We ran WC on trigonal AsGa3PSb in P3m1 (remark: doubtful: it includes the strain energy of another functional's geometry) and found that its formation energy is -0.2 eV per atom. We ran r2SCAN meta-GGA on tetragonal Ag8W in I4/mmm and found that its formation energy is 0.3 eV per atom. We ran SevenNet-l3i5 (machine-learned potential) on orthorhombic N2O3Zr3 in Cmcm and found that its formation energy is -2.6 eV per atom. We ran DFT-LDA on trigonal B2GaN2P in P3m1 and found that its formation energy is -0.4 eV per atom. When tetragonal BeMg4S5 in I-4m2 is calculated with GGA-PBEsol, the formation energy is -1.3 eV per atom. When HfZrTiTe3S3 in P1 is calculated with BEEF-vdW, the formation energy is -1.1 eV per atom. When hexagonal Ag2Al3Sr in P6/mmm is calculated with HSE06 hybrid DFT, the formation energy is -0.3 eV per atom. We ran MACE-MPA-0 (machine-learned potential) on tetragonal Au3Hf2Zn in P4mm and found that its formation energy is -0.4 eV per atom. We ran GGA-PBEsol on Pt8AgAu in P2/m and found that its formation energy is 0.0 eV per atom. We ran rev-vdW-DF2 on tetragonal Ba2Hf2O7Sr in I4/mmm (remark: doubtful: it includes the strain energy of another functional's geometry) and found that its formation energy is -3.5 eV per atom. We ran HSE06 hybrid DFT on monoclinic Ba2C4CaO12Sr in Pm (remark: doubtful: it includes the strain energy of another functional's geometry) and found that its formation energy is -2.4 eV per atom. We ran GGA-PBEsol on NbRu5Al4 in P4/mmm and found that its formation energy is -0.6 eV per atom. When orthorhombic CuMoNi2 in Pmm2 is calculated with r2SCAN meta-GGA, the formation energy is 0.1 eV per atom. We ran GGA-PBEsol on Au2SiSe3 in Cmc21 and found that its formation energy is -0.1 eV per atom. When cubic CuGaIrTi in F-43m is calculated with HSE06 hybrid DFT (remark: doubtful: it includes the strain energy of another functional's geometry), the formation energy is -0.6 eV per atom. When In3Al3As2Sb4 in P3m1 is calculated with DFT-LDA, the formation energy is -0.2 eV per atom. We ran MACE-MPA-0 (machine-learned potential) on CdHg2ZnS3Se in Pm and found that its formation energy is -0.4 eV per atom. When tetragonal Cu2LuO4 in I41/a is calculated with MACE-MPA-0 (machine-learned potential), the formation energy is -1.8 eV per atom. We ran PET-MAD-S 1.6 (machine-learned potential) on rhombohedral AlIn4PSb4 in R3m and found that its formation energy is -0.2 eV per atom. We ran optPBE-vdW on Ta2VSi2Ge in Cmmm and found that its formation energy is -0.1 eV per atom. When Ba2AlNbO6 in Fm-3m is calculated with WC, the formation energy is -3.0 eV per atom. We ran GGA-PBEsol on tetragonal LaTi2Zn in P4mm and found that its formation energy is 0.0 eV per atom. We ran vdW-DF3-opt2 on tetragonal Na2S4SnZn in I-42m and found that its formation energy is -0.9 eV per atom. When Nb3VO10 in Pm is calculated with rVV10, the formation energy is -2.7 eV per atom. We ran MS-B86bl on rhombohedral C2N2VZr3 in R-3m (remark: not the ground state; doubtful: it includes the strain energy of another functional's geometry) and found that its formation energy is -1.0 eV per atom. We ran HSE06 hybrid DFT on tetragonal AlCuPt2 in I4/mmm and found that its formation energy is -0.9 eV per atom. We ran r2SCAN meta-GGA on orthorhombic C6GeSi5 in C222 and found that its formation energy is -0.2 eV per atom. When KYIn2I3Cl3 in P1 is calculated with HSE06 hybrid DFT, the formation energy is -1.5 eV per atom. When Zr2PtSi2 in Immm is calculated with r2SCAN+SOC, the formation energy is -1.1 eV per atom. When tetragonal MgPd2Pt in P4/mmm is calculated with HSE06 hybrid DFT (remark: doubtful: it includes the strain energy of another functional's geometry), the formation energy is -0.6 eV per atom. When TiIr2In in I4/mmm is calculated with DFT-LDA, the formation energy is -0.6 eV per atom. When triclinic Cd5SSe2Te2 in P1 is calculated with GGA-PBEsol, the formation energy is -0.5 eV per atom.